DFT results

gas-phase ion-pair formation e⁻ + c-C4F6 → C4F5⁺ (SMILES F[C]1C(F)=C(F)C1(F)F) + F⁻ + e⁻, parent molecule: hexafluorocyclobutene
functional: ωB97M-V//ωB97X-D3(BJ)
remark: not checked against measurements
0 K thermochemical threshold energy: 9.67 eV

gas-phase ion-pair formation e⁻ + AlEt2 → AlEt⁺ + C2H5⁻ + e⁻
functional: r2SCAN-D4//ωB97X-D3(BJ)
remark: not checked against measurements
0 K thermochemical threshold energy: 9.45 eV

the gas-phase dissociative electron attachment e⁻ + Nb(O)H2 → NbH2 + O⁻
functional: PBE0-D3(BJ)//ωB97X-D3(BJ)
remark: not checked against measurements
0 K thermochemical threshold energy: 6.18 eV

gas-phase DI channel e⁻ + GeF₄ → 2e⁻ + GeF₃⁺ + F
functional: ωB97M-V//ωB97X-D3(BJ)
remark: not checked against measurements
0 K thermochemical threshold energy: 15.32 eV